Computed values

When the band of the bend of SiH bonded to three Si (10 modes per cell) at the reacting site before the step Si-H* + MoOCl4 → Si-MoOCl3* + HCl on Si(100)-(2×1) with the dangling bond of each dimer atom saturated by H (1.2 nm² cell) is calculated with rev-vdW-DF2 (remark: not checked against measurements), the out-of-plane IR intensity per cell is 1.1 km/mol.
We ran rev-vdW-DF2 on the reaction Ru(cod)(CO)3* → Ru(cod)(CO)2* + CO* on Ru(0001) precovered with 10.1 H per nm² (1.59 nm² cell, cod: 1,5-cyclooctadiene) (remark: this method missed its lab check on clean surfaces' barriers; the search may have missed a lower arrangement of the layer) and found that its apparent activation energy relative to the gas-phase reactant is -3.40 eV.